Formula & Space group & Case & Method & Remark & Result \\
\hline
ordered ZrTe$_{0.75}$Se$_{0.25}$ & #5 & - & r2SCAN meta-GGA & - & calculated electronic band gap 0.00 eV \\
In$_{4}$La$_{4}$SSe & #12 & - & rev-vdW-DF2 & - & electronic DOS in a window of about ±0.2 eV centered on the Fermi energy 0.334 states/eV per atom \\
Mg$_{2}$S$_{3}$TeZn$_{2}$ & #38 & - & DD-r2SCANH & - & calculated electronic band gap 2.65 eV \\
FGaSe & #11 & - & SevenNet-0+D3(BJ) (machine-learned potential) & without LO-TO splitting & ω$_{max}$(Γ) 580 1/cm \\
InLa$_{7}$ & #225 & +4.5% uniaxial strain along [110] & PET-MAD-S 1.6 (machine-learned potential) & doubtful: this method may have relaxed the cell to another structure than the given one & E(ε) − E(0) -4.419 meV/atom; uniaxial tensile stress (negative in compression) 0.100 GPa \\
ordered Hf$_{1.5}$Zr$_{0.5}$Sn & #115 & - & SCAN & doubtful: it includes the strain energy of another functional's geometry & heat of formation -0.37 eV/atom \\
OSr$_{3}$Zn & #221 & on the lattice of Ca3ZnO & HSE06 hybrid DFT & - & calculated electronic band gap 0.00 eV \\
PSe$_{2}$Y$_{3}$ & #164 & - & MS2 & - & volume 23.3 Å³/atom \\
HfSn3S3Se5 & P3m1 & - & SevenNet-0+D3(BJ) (machine-learned potential) & - & frequency of the lowest Γ-point optical mode (negative values denote imaginary frequencies) 12.54 1/cm \\
Ga$_{6}$In$_{2}$SSe$_{7}$ & #156 & +0.5% biaxial strain in the (0001) plane & rVV10 & - & volume 26.7 Å³/atom \\
As$_{2}$Ca$_{2}$GaIn & #99 & at 3 GPa & DFT (PBEsol) & - & electronic DOS in a window of about ±0.2 eV centered on the Fermi energy 0.303 states/eV per atom \\
AgAuInSn & #131 & - & DFT (PBEsol) & without LO-TO splitting & ω$_{max}$(Γ) 137 1/cm \\
Sr2YAgSe4 & P2/m & - & PET-OMAD-S (machine-learned potential) & - & K$_{0}$ 53 GPa \\
Rb2SeCl4I2 & I4/m & - & DFT (PBEsol) & - & heat of formation -1.10 eV/atom \\
ordered Zr$_{0.5}$Ti$_{0.5}$Te$_{2}$ & #10 & at 1.5 GPa & r2SCAN+D3(BJ) & - & electronic DOS in a window of about ±0.2 eV centered on the Fermi energy 0.325 states/eV per atom \\
Ba6InGaO10 & I-42m & -1.5% biaxial strain in the (001) plane & rev-vdW-DF2 & - & electronic DOS in a window of about ±0.4 eV centered on the Fermi energy 1.040 states/eV per atom \\